{"compound": "BaAgBiSe3", "space_group": "P21/m", "system": "(010) surface, 4.3 Å film", "method": "WC", "remark": "doubtful: it includes the strain energy of another functional's geometry", "E_surf [J m⁻²]": 0.49}
{"compound": "BiInS", "space_group": "C2/m, monoclinic", "system": "isolated sheet, 1 layer", "method": "HSE06+D3", "energy of cleavage [J m⁻²]": 0.24}
{"compound": "Mg2Hg2Te3Se", "space_group": "Pm", "method": "WC", "formation energy [eV atom⁻¹]": -0.56}
{"compound": "MgRh3Zn2O8", "space_group": "R-3m", "system": "neutral O vacancy (next to 3 Rh and 1 Zn), 28-atom cell, from the pure elements", "method": "DFT-HSE06", "remark": "doubtful: it includes the strain energy of another functional's geometry", "energy of formation [eV]": 3.31}